[HSE] C2Mo2Zr (space group Immm, No. 71): density of states N(E) averaged over approximately EF ± 0.2 eV = 0.428 states/eV per atom
[HSE] Cl6Cs2HgPb (space group Fm-3m, No. 225), -1.2% uniaxial strain along [111] (remark: doubtful): electron effective mass = 0.29 m_0
[r2SCAN+rVV10] C4H5NO3 (space group P212121), at 1 GPa (remark: doubtful): hole effective mass (harmonic mean over directions) = 5.394 m_0
[HSE] AuGaS2 (space group I-42d, No. 122) (remark: doubtful: two programs disagree under PBEsol): mean NN distance = 2.350 Å, unit-cell parameter c = 10.64 Å
[r²SCAN] Ag3Cu4 (space group I4/mmm, No. 139), -3% biaxial strain in the (001) plane: (001) out-of-plane strain = 5.754 %
[AM05] Al4CuRu3 (space group Pmmm, No. 47): atomic volume = 13 Å³/atom
[r²SCAN] H6MgSr2 (space group P-3m1, No. 164), +2% uniaxial strain along [11-20], other dimensions held: strain energy Es = 1.255 meV per atom, stress along the uniaxial loading direction (positive for tension) = 1.887 GPa
[MS0] MgHgSe2 (space group C2/m): density of states N(E) averaged over approximately EF ± 0.2 eV = 0.281 states/eV per atom